Within r²SCAN, rhombohedral Rh3Ca2Si(20-25) in R-3m, #166 is found to have a surface energy γ of 1.35 J/m².

Within r2SCANh, Y3Ag4Sb(SO4)8 in Cm (no spin) is found to have a ΔHf of -1.77 eV atom⁻¹.

Within HSEsol, triclinic Sm7Cs8Ge8SbSe32 in P1, #1 is found to have a ΔHf of -1.24 eV atom⁻¹.

Within r2SCAN+rVV10, monoclinic Bi4Te5S in C2/m, #12 is found to have a ΔHf of -0.29 eV atom⁻¹.

monoclinic Mg2As2O7 (magnesium pyroarsenate) in C2, #5 was studied in r²SCAN, where its magnetic moment equals 0.00 μB/atom.

tetragonal Ir2Ni3 in I4/mmm, #139 was studied in r2SCAN, from the Fermi surface, where its ⟨ωp⟩ equals 6.07 eV.

Within HSEsol, orthorhombic Cd24Mg7PbTe32 in Fmm2, #42 is found to have a ΔHf of -0.63 eV atom⁻¹.

Within r2SCAN+rVV10, monoclinic ZnAg2GeTeS3(221) in Cm, #8 is found to have a surface energy γ of 0.52 J/m².

Within r2SCAN+rVV10, the neutral V(Bi) defect in rhombohedral Bi4Ag2Te7 in R-3m, #166 is found to have a change in total supercell magnetisation on introducing a vacancy of 0.00 Bohr magnetons.

Within the study of doping limits (r2SCAN, against HSE06's band edges), orthorhombic GaZnPS in Pmn21, #31 is found to have a p-type Fermi-level pinning energy above the valence-band maximum of 0.19 eV and an n-type Fermi-level limit below EC of 0.73 eV.

hexagonal SrP in P-62m, #189 was studied in r²SCAN, where its calculated bandgap equals 0.75 eV.

Within r2SCAN, harmonic, hexagonal Al2Pt3Nd in P6/mmm, #191 is found to have a minimum optical phonon frequency at q = 0 (r2SCAN, imaginary given as negative) of -22 cm^-1, a r2SCAN frequency of the highest-lying Γ phonon before the LO-TO correction of 383 cm^-1, a lowest r2SCAN phonon frequency at zone-boundary points q = G/2 (negative if imaginary) of 17 cm^-1, a softest unstable phonon frequency calculated with the r2SCAN functional (negative, or 0 if there is none) of -22 cm^-1 and an upper limit of the r2SCAN phonon spectrum of 425 cm^-1.

orthorhombic InCd2AgS4 in Pmn21, #31 was studied in an optimally tuned hybrid with spin-orbit coupling, where its calculated bandgap equals 2.27 eV.

monoclinic SnZnCu2Te2Se2 in C2, #5 was studied in HSE, where its calculated direct band gap equals 0.57 eV and its calculated Eg^SOC equals 0.42 eV.

Within r2SCAN+U+rVV10, monoclinic MnGe2Se4 in C2/m, #12 is found to have an incompressibility of 25 GPa.

Within r2SCAN+rVV10, chalcopyrite zinc silicon phosphide is found to have a density of 3.44 g/cm^3, a formation energy ΔEcp relative to the most competing phases of -161 meV atom⁻¹ and an E_coh per atom of 3.79 eV atom⁻¹. Experimentally, it has a density of 3.39 g/cm³ (X-ray).

Within r²SCAN, cubic Au3Tm3Sb4 in I-43d, #220 is found to have a density of 11.14 g/cm^3 and a formation energy ΔEcp relative to the most competing phases of -31 meV atom⁻¹.

Zr(HPO3)2 in P-3m1 (wavelength: 589) was studied in HSE, where its real part of the complex refractive index at 589 nm from HSE06 bands equals 1.68 and its birefringence Δn (λ = 589 nm, HSE06 bands) equals 0.066.

cubic Ga4Sb3As in P-43m, #215 was studied in r2SCAN+rVV10, where its ΔHf equals -0.24 eV atom⁻¹.

orthorhombic ZnSc2N in Cmcm, #63 was studied in r²SCAN, where its density equals 4.67 g/cm^3, its formation energy ΔEcp relative to the most competing phases equals 56 meV atom⁻¹, its E_coh per atom equals 4.82 eV atom⁻¹ and its N(EF) equals 0.44 per eV per atom.

Within r²SCAN, orthorhombic AlSc3B4 in Pmmm, #47 is found to have a density of 3.50 g/cm^3, a formation energy ΔEcp relative to the most competing phases of 36 meV atom⁻¹, an E_coh per atom of 5.82 eV atom⁻¹ and a N(EF) of 0.26 per eV per atom.

Zn5SeS4 in I-4 was studied in HSE, where its calculated bandgap equals 3.21 eV.

tetragonal Ir4LaGe6 in I-42m, #121 was studied in r²SCAN, where its ΔHf equals -0.54 eV atom⁻¹.

Within r²SCAN, Cd2GeO4 in Pnma is found to have a density of 5.25 g/cm^3, a formation energy ΔEcp relative to the most competing phases of 70 meV atom⁻¹ and an E_coh per atom of 3.98 eV atom⁻¹. Measurements on Cd2GeO4 (olivine, Pnma) find a density of 6.4 g/cm³ (direct density measurement).

orthorhombic GaBaH5 in Pmn21, #31 was studied in r²SCAN, where its density equals 3.59 g/cm^3, its formation energy ΔEcp relative to the most competing phases equals -4 meV atom⁻¹ and its E_coh per atom equals 2.70 eV atom⁻¹.

Within HSE, Lu3BiO6 in R-3 is found to have a calculated bandgap of 3.78 eV.

Within r²SCAN, LaTh4N5 in I4/m is found to have a density of 10.80 g/cm^3, a formation energy ΔEcp relative to the most competing phases of 11 meV atom⁻¹, an E_coh per atom of 6.87 eV atom⁻¹ and a N(EF) of 0.41 per eV per atom.

Y4IrIn in F-43m was studied in GGA-PBEsol, where its density equals 7.14 g/cm^3, its formation energy ΔEcp relative to the most competing phases equals -7 meV atom⁻¹ and its N(EF) equals 0.73 per eV per atom.

The (001) surface of Pt2AuH2 in I4/mmm was studied in r²SCAN (remark: on (001), nearest to Pt), where its dissociative adsorption barrier of gas-phase H2 (r2SCAN) equals 0.25 eV, its TS energy for H2 bond scission calculated with the r2SCAN meta-GGA equals 0.25 eV and its EFS(H2 dissociation, adjacent fragments, r²SCAN) equals -1.09 eV.

orthorhombic TiHf2N2(001) in Immm, #71 was studied in r²SCAN, where its surface energy γ equals 1.62 J/m².

γ-Al12Mg17(100) was studied in r²SCAN, where its work function equals 3.98 eV.

Within r²SCAN, monoclinic AuSbO3 in C2/m, #12 is found to have a magnetic moment of 0.00 μB/atom.